compound	case	method	remark	total energy relative to the ferroelectric orthorhombic phase (Pca21) [meV per formula unit]
tetragonal (P42/nmc) phase of Hf0.5Zr0.5O2 doped with La on 18.8% of cation sites, with 4.69% of the O sites vacant for charge compensation	fully relaxed, single Hf13Zr13La6O61 SQS	LDA	the same calculation in r2SCAN+rVV10 missed its lab check; the polar phase is strongly distorted; the tetragonal cell is distorted, and is tetragonal only on average; nearer to cubic than to tetragonal	-79.9
tetragonal (P42/nmc) phase of ZrO2 doped with Mg on 9.38% of cation sites, with 4.69% of the O sites vacant for charge compensation	fully relaxed, single Zr29Mg3O61 SQS	r²SCAN	the same calculation in r2SCAN+rVV10 missed its lab check; a more distorted form of the stress-free polar phase is lower	-35.3
tetragonal (P42/nmc) ZrO2 with Mn on 9.38% of the cation sites and compensating vacancies on 4.69% of the O sites	stress-free, one quasi-random Zr29Mn3O61 cell	LDA	the same calculation in r2SCAN+rVV10 missed its lab check; a more distorted form of the stress-free polar phase is lower; an electronic state is unsure	-48.0
antipolar orthorhombic Pbca HfO2 with a manganese cation fraction of 9.38% and a compensating oxygen-vacancy concentration of 4.69% of O sites	fully relaxed, single Hf29Mn3O61 SQS	r²SCAN	not checked against measurements; the polar phase is strongly distorted	-6.6